{"compound": "Rh8V", "space_group": "I4/mmm", "system": "under 9 GPa", "method": "TASK", "density of states within about 0.2 eV of the Fermi level [states/eV per atom]": 0.941}
{"compound": "body-centered tetragonal indium", "system": "uniaxial ε_[001] = +3%, ε_⊥ = 0", "method": "HSE06 hybrid DFT", "density of states within about 0.2 eV of the Fermi level [states/eV per atom]": 0.380, "mean Fermi velocity [10⁵ m/s]": 17.56}
{"compound": "CoNiSi4Ta2", "space_group": "Pm", "method": "HSE06 hybrid DFT", "density of states within about 0.2 eV of the Fermi level [states/eV per atom]": 0.301}
{"compound": "CuFe2InSe4", "space_group": "I-42m", "method": "r2SCAN meta-GGA", "density of states within about 0.2 eV of the Fermi level [states/eV per atom]": 0.170, "largest spin moment on one atom [μB]": 3.199}
{"compound": "MnSb2Sc3Zr3", "space_group": "P-62m", "system": "under 1 GPa", "method": "r2SCAN meta-GGA", "density of states within about 0.2 eV of the Fermi level [states/eV per atom]": 0.864, "spin polarisation near the Fermi level [%]": 29.64, "largest spin moment on one atom [μB]": 2.240}
{"compound": "CNbV2", "space_group": "Cmcm", "method": "SCAN", "density of states within about 0.2 eV of the Fermi level [states/eV per atom]": 0.462}
{"compound": "GaMg2Pt2", "space_group": "Immm", "method": "mBEEF", "density of states within about 0.2 eV of the Fermi level [states/eV per atom]": 0.297}
{"compound": "Al3Mg2Rh", "space_group": "R-3m", "system": "under 10 GPa", "method": "MVS", "density of states within about 0.2 eV of the Fermi level [states/eV per atom]": 0.278}
{"compound": "MoNbSe6W", "space_group": "P3m1", "system": "keeping the NbWMoS6 lattice", "method": "HSE06 hybrid DFT", "density of states within about 0.2 eV of the Fermi level [states/eV per atom]": 0.228}
{"compound": "Mn3Ag2", "space_group": "I4/mmm", "method": "DFT (PBEsol)", "remark": "doubtful", "density of states within about 0.2 eV of the Fermi level [states/eV per atom]": 0.885, "spin polarisation near the Fermi level [%]": -9.79, "shear modulus (Hill average) [GPa]": 60.60, "Young's modulus (Hill average) [GPa]": 156.9, "elastic constant C11 [GPa]": 260.7, "elastic constant C12 [GPa]": 42.02}
{"compound": "GaRu3", "space_group": "Pm-3m", "system": "keeping the Fe3Ga lattice", "method": "HSE06 hybrid DFT", "density of states within about 0.2 eV of the Fermi level [states/eV per atom]": 0.589, "mean Fermi velocity [10⁵ m/s]": 6.468}
{"compound": "CoPt2Sc3", "space_group": "P4/mmm", "method": "DFT (PBEsol)", "density of states within about 0.2 eV of the Fermi level [states/eV per atom]": 0.592, "spin polarisation near the Fermi level [%]": -3.66, "largest spin moment on one atom [μB]": 0.593, "magnetocrystalline anisotropy (positive for an easy axis) [meV/atom]": 0.017, "magnetocrystalline anisotropy per volume (positive for an easy axis) [MJ/m³]": 0.164, "orbital moment of the most magnetic element [μB]": 0.040}
{"compound": "Al3Co4Ti", "space_group": "P4/mmm", "system": "-2.4% isotropic strain within the (110) plane", "method": "r2SCAN meta-GGA", "density of states within about 0.2 eV of the Fermi level [states/eV per atom]": 0.621, "energy relative to the unstrained cell [meV/atom]": 18.21, "mean in-plane stress, positive in tension [GPa]": -10.39}
{"compound": "Cu5Pt3", "space_group": "P4mm", "system": "keeping the Ni3Cu5 lattice", "method": "BLYP", "density of states within about 0.2 eV of the Fermi level [states/eV per atom]": 0.432}
{"compound": "CaCu2O3", "space_group": "Cmmm", "method": "BEEF-vdW", "density of states within about 0.2 eV of the Fermi level [states/eV per atom]": 0.335}
{"compound": "GaIr2Zn", "space_group": "Fm-3m", "method": "DFT (PBEsol)", "density of states within about 0.2 eV of the Fermi level [states/eV per atom]": 0.246, "mean Fermi velocity [10⁵ m/s]": 9.556, "shear modulus (Hill average) [GPa]": 108.2, "Young's modulus (Hill average) [GPa]": 283.8, "elastic constant C11 [GPa]": 367.7, "elastic constant C12 [GPa]": 191.6}